Simulation summary

* BaCoIn3 (Pm-3m): GGA-PBEsol (remark: without LO-TO splitting) maximum zone-center phonon frequency (no LO-TO splitting) 265 1/cm
* MgHg3S2Te2 (R3m): MACE-MPA-0 (machine-learned potential) (remark: without LO-TO splitting) maximum zone-center phonon frequency (no LO-TO splitting) 258 1/cm